{"compound": "the reaction CH3C(CH)CHC(CH3)CH2O* → CH3C(C)CHC(CH3)CH2O* + H* on Ru(0001)", "method": "harmonic transition-state theory on rev-vdW-DF2", "remark": "this method missed its lab check on barriers", "log10 of the forward rate constant in s⁻¹ (200 °C)": 11.7, "log10 of the forward rate constant in s⁻¹ (300 °C)": 12.0, "log10 of the forward rate constant in s⁻¹ (400 °C)": 12.2, "log10 of the backward rate constant in s⁻¹ (300 °C, per site at unit coverages)": 7.8}
{"compound": "the reaction Mo(PhMe)* + O* → Mo(cyclo[C(CH2)CHCHCHCHCH])* + OH* on Mo(110)", "method": "harmonic transition-state theory on RPBE//rev-vdW-DF2", "remark": "the barrier may be far too high, as the path may not begin at the reactant's lowest pose", "log10 of the forward rate constant in s⁻¹ (200 °C, per site at unit coverages)": -6.7, "log10 of the forward rate constant in s⁻¹ (300 °C, per site at unit coverages)": -3.3, "log10 of the forward rate constant in s⁻¹ (400 °C, per site at unit coverages)": -0.9, "log10 of the backward rate constant in s⁻¹ (300 °C, per site at unit coverages)": 1.6}